[r2SCAN] MgZr8Pb3C6 (P63/mcm): mean atomic volume = 16.8 Å³/atom
[r2SCAN+rVV10] Ag3PtSbTe4 (P21/c), spin-restricted: formation enthalpy = -0.15 eV per atom
[r2SCAN+rVV10] RbBC7 (P-6m2), (0001) slab: work function φ = 1.52 eV
[r2SCAN] K15BiO4(PO4)4 (I-4): formation enthalpy = -2.17 eV per atom